{"formula": "CaMgSi₂O₆ glass", "case": "reaction Mg-O + HF → Mg-F + H-O of one molecule with one Mg-O bond, at one 1.97 Å bond picked as typical, with the attacked Mg bonded to 4 O, and the leaving O to 1 Si and 2 Mg at angles of 112° and 125° to the bond, in the product", "xc": "r²SCAN+rVV10", "remark": "a learned potential made the glass; other bonds change too; the molecule falls apart with no barrier; the attacked bond doesn't fully break", "attacked-Mg Bader charge [e]": 1.69, "Bader charge of the leaving oxygen [e]": -1.56, "q_Bader(F of the molecule) [e]": -0.84, "QTAIM charge of the transferred H atom [e]": 0.68}
{"formula": "MgSiO₃ glass", "case": "reaction Mg-O + NH3 → Mg-NH2 + H-O of one molecule with one Mg-O bond, at one 1.91 Å bond picked for a low transition state, with the attacked Mg bonded to 5 O, and the leaving O to 1 Si and 2 Mg at angles of 88° and 170° to the bond, with the molecule beside it, before it reacts", "xc": "r²SCAN+rVV10", "remark": "a learned potential made the glass; other bonds change too", "attacked-Mg Bader charge [e]": 1.72, "Bader charge of the leaving oxygen [e]": -1.64, "q_Bader(N of the molecule) [e]": -1.32, "QTAIM charge of the transferred H atom [e]": 0.47}